First-principles data

At the DFT-r2SCAN level, δ-WN [P-6m2] (at 8 GPa) shows a mean density of states in a window of roughly ±0.2 eV centred on E_F of 0.481 states/eV per atom and an avg. Fermi velocity v_F of 7.496 10⁵ m/s.
According to DFT-r2SCAN, ScInO3 [Pm-3m] has a mean density of states in a window of roughly ±0.2 eV centred on E_F of 0.408 states/eV per atom, a Voigt–Reuss–Hill shear modulus of 45.81 GPa, a VRH Young's modulus of 124.2 GPa, a stiffness matrix element C11 of 275.5 GPa, a stiffness matrix element C12 of 77.61 GPa and a stiffness matrix element C44 of 25.77 GPa.
According to optB88-vdW, ZrTi₃Si₄ [Pm, no. 6] (+5.4% shear strain between [100] and [010]) has a mean density of states in a window of roughly ±0.2 eV centred on E_F of 0.325 states/eV per atom.
At the DFT (LDA) level, VSSe [P6̄m2, no. 187] shows a mean density of states in a window of roughly ±0.2 eV centred on E_F of 0.858 states/eV per atom, a spin polarization near the Fermi level of -10.43 % and a maximum local spin moment of 0.492 Bohr magnetons.
At the DFT-PBE level, Hg₂TeS [P4/mmm, no. 123] (remark: doubtful) shows a mean density of states in a window of roughly ±0.2 eV centred on E_F of 0.636 states/eV per atom and an avg. Fermi velocity v_F of 5.173 10⁵ m/s.
At the DFT (LDA) level, Sn2GeSi [P3m1] (+3% uniaxial strain along [0001]) shows a mean density of states in a window of roughly ±0.2 eV centred on E_F of 0.277 states/eV per atom, an avg. Fermi velocity v_F of 4.878 10⁵ m/s and a stress along the uniaxial loading direction (positive for tension) of 2.811 GPa.
At the PW91 level, Co₂Ni₂GeSi₃ [Pm, no. 6] (-1.5% biaxial strain in the (001) plane) shows a mean density of states in a window of roughly ±0.2 eV centred on E_F of 0.372 states/eV per atom.
According to DFT-PBEsol, K₂CoTiO₄ [Pmm2, no. 25] (at 8 GPa) (remark: doubtful) has a mean density of states in a window of roughly ±0.2 eV centred on E_F of 0.161 states/eV per atom, a spin polarization near the Fermi level of -0.47 % and a maximum local spin moment of 0.249 Bohr magnetons.
According to RPBE, Ba₂BiTaO₆ [P4/mmm, no. 123] has a mean density of states in a window of roughly ±0.2 eV centred on E_F of 0.079 states/eV per atom.
At the DFT-r2SCAN level, VPtNi [Pmmm, no. 47] (-3% biaxial strain in the (001) plane) shows a mean density of states in a window of roughly ±0.2 eV centred on E_F of 0.694 states/eV per atom.
At the vdW-DF-cx level, TaWMoS₆ [P3m1, no. 156] (+0.75% biaxial strain in the (0001) plane) shows a mean density of states in a window of roughly ±0.2 eV centred on E_F of 0.270 states/eV per atom.
At the rev-vdW-DF2 level, SnSTe [P6̄m2, no. 187] shows a mean density of states in a window of roughly ±0.2 eV centred on E_F of 0.430 states/eV per atom.
According to PBE+D3, InAlBi₂ [Amm2, no. 38] has a mean density of states in a window of roughly ±0.2 eV centred on E_F of 0.387 states/eV per atom and an avg. Fermi velocity v_F of 8.838 10⁵ m/s.
According to LDA (VWN), SnGe [I4̄m2, no. 119] has a mean density of states in a window of roughly ±0.2 eV centred on E_F of 0.434 states/eV per atom and an avg. Fermi velocity v_F of 12.44 10⁵ m/s.
According to WC, Ti2CN [P4/mmm] has a mean density of states in a window of roughly ±0.2 eV centred on E_F of 0.318 states/eV per atom and an avg. Fermi velocity v_F of 5.928 10⁵ m/s.
According to DFT-PBE, AuIn₃ [Pm3̄n, no. 223] (remark: doubtful) has a mean density of states in a window of roughly ±0.2 eV centred on E_F of 0.406 states/eV per atom.
At the DFT-PBEsol level, V₂S₃Se [P3m1, no. 156] (on the lattice of Hf2S3Se) (remark: doubtful) shows a mean density of states in a window of roughly ±0.2 eV centred on E_F of 0.542 states/eV per atom and a spin polarization near the Fermi level of 0.24 %.
At the PBE+D3(BJ) level, ScTaSe₂Te₂ [P3m1, no. 156] shows a mean density of states in a window of roughly ±0.2 eV centred on E_F of 0.653 states/eV per atom.
At the DFT-PBEsol level, AuAgIn3 [C2] shows a mean density of states in a window of roughly ±0.2 eV centred on E_F of 0.399 states/eV per atom.
According to DFT (LDA), ReSnTe₄ [P3m1, no. 156] has a mean density of states in a window of roughly ±0.2 eV centred on E_F of 0.873 states/eV per atom.
According to revPBE, Re3Ru5 [Pmm2] has a mean density of states in a window of roughly ±0.2 eV centred on E_F of 0.756 states/eV per atom.
According to r²SCAN+rVV10, TaNbSe₃ [P2₁/m, no. 11] (at 4 GPa) has a mean density of states in a window of roughly ±0.2 eV centred on E_F of 0.380 states/eV per atom.
At the DFT-r2SCAN level, silver gallium oxide (AgGaO₂) [P4/mmm, no. 123] (remark: doubtful) shows a mean density of states in a window of roughly ±0.2 eV centred on E_F of 0.115 states/eV per atom.
According to DFT-PBEsol, L10 NiZn (+1% uniaxial strain along [110], other dimensions held) has a mean density of states in a window of roughly ±0.2 eV centred on E_F of 0.319 states/eV per atom.
According to DFT-PBE, CaHfNi₄Si₄ [C2/m, no. 12] (+1% uniaxial strain along [100]) has a mean density of states in a window of roughly ±0.2 eV centred on E_F of 0.631 states/eV per atom.
According to DFT-PBE, YMnSi [P4/nmm, no. 129] has a mean density of states in a window of roughly ±0.2 eV centred on E_F of 0.743 states/eV per atom, a spin polarization near the Fermi level of -43.64 % and a maximum local spin moment of 2.064 Bohr magnetons.
According to DFT-PBEsol, SrFePb₂S₆ [I4̄2m, no. 121] (remark: doubtful) has a mean density of states in a window of roughly ±0.2 eV centred on E_F of 0.569 states/eV per atom, a spin polarization near the Fermi level of -71.14 % and a maximum local spin moment of 3.085 Bohr magnetons.
According to LAK, Cs₂Cu₂Cl₃I₃ [Cm, no. 8] has a mean density of states in a window of roughly ±0.2 eV centred on E_F of 0.273 states/eV per atom, a spin polarization near the Fermi level of -35.56 % and a maximum local spin moment of 0.475 Bohr magnetons.
According to DFT-PBEsol, nickel disilicide (NiSi₂) [Fm3̄m, no. 225] has a mean density of states in a window of roughly ±0.2 eV centred on E_F of 0.298 states/eV per atom and an avg. Fermi velocity v_F of 6.618 10⁵ m/s.
At the DFT-PBEsol level, Mo₂CoNi₂ [I4mm, no. 107] (on the lattice of Fe2CoNi2) shows a mean density of states in a window of roughly ±0.2 eV centred on E_F of 0.962 states/eV per atom, a spin polarization near the Fermi level of -46.37 % and a maximum local spin moment of 1.012 Bohr magnetons.
According to DFT-PBE, WCu [R-3m] (-1.5% biaxial strain in the (0001) plane) has a mean density of states in a window of roughly ±0.2 eV centred on E_F of 0.579 states/eV per atom and an avg. Fermi velocity v_F of 6.173 10⁵ m/s.
At the DFT-PBE level, Co₂CuIn [P3m1, no. 156] shows a mean density of states in a window of roughly ±0.2 eV centred on E_F of 0.848 states/eV per atom, a maximum local spin moment of 1.808 Bohr magnetons, a direction-averaged Drude plasma frequency of 5.531 eV, an in-plane Drude plasma frequency of 5.629 eV, a c-axis unscreened plasma energy of 5.329 eV and a (ρλ)_avg over directions of 10.64 10⁻¹⁶ Ω m².